| Compound | System | Functional | Remark | Ground-state Bader charge of Cl [e] | Bader charge on core-ionised Cl, counting the hole's positive charge [e] | Adsorbate Bader electron gain in the core-hole state (overstates charge transfer) |
|---|---|---|---|---|---|---|
| clean RuAl(110) slab | Cl atom (in Cl2MoO2; bonded to Mo) of reacted MoO2Cl2 (split into Cl2MoO (on Al and Ru) and O (on Al and Ru)), coverage 1.00 per nm² | r2SCAN on r2SCAN+rVV10 geometries | other products may be lower | -0.53 | 0.03 | 0.76 |